K₂Ga₂As₃ (space group P2₁/c, no. 14), +2.25% uniaxial deformation along [100], cell otherwise fixed by DFT-PBEsol (remark: without LO-TO splitting) -> maximum zone-center phonon frequency (no LO-TO splitting) 248 cm-1
beta′-TaRu by DFT-PBEsol -> calculated band gap 0.00 eV
Ge₃SeTe₂ (space group Pmmn, no. 59) by DFT-HSE06 -> lattice parameter a 4.148 Å, b lattice parameter 12.42 Å, unit cell dimension c 6.024 Å, density ρ 5.907 g cm⁻³, ⟨d_NN⟩ 2.723 Å, shortest bond length from Ge to its first coordination sphere 2.516 Å
In₃SiCP₂N (space group Pm, no. 6) by DFT-r2SCAN -> average volume per atom 18.3 Å³ per atom
K₆AsBi (space group P-6m2, no. 187), biaxial ε_∥ = +0.5%, (10-10) plane by SevenNet-l3i5 (machine-learned potential) -> average volume per atom 43.1 Å³ per atom
Cs₂SiH₆ (space group Fm-3m, no. 225), +2% uniaxial deformation along [001], cell otherwise fixed by DFT-r2SCAN (remark: doubtful) -> reciprocal of the direction-averaged inverse hole effective mass 1.988 m0
Ga₆S₂Se₂Te₅ (space group C2/m, no. 12) by r2SCAN+D3(BJ) -> calculated band gap 0.00 eV
FeCo₂Pt₅ (space group Cmmm, no. 65) by DFT-r2SCAN -> ΔE_f -0.20 eV/atom
CaAgTeBr (space group R-3m) by rev-vdW-DF2 -> calculated band gap 1.64 eV
Ta₃Au (space group Cmmm, no. 65), external pressure of 8 GPa by DFT-HSE06 -> transverse elastic wave velocity in the polycrystal 1.892 km/s, θ_D from elastic constants 246.8 K
HfVBr₆ (space group P-31m, no. 162), up-up-down spin configuration by rev-vdW-DF2+SOC -> net magnetization 0.12 μB per atom
Sc₃Pd₂Hg (space group P4/mmm, no. 123) by DFT-r2SCAN (remark: doubtful: the k-mesh, or the interpolation on it, may be too coarse) -> lattice parameter a 3.284 Å, unit cell dimension c 10.60 Å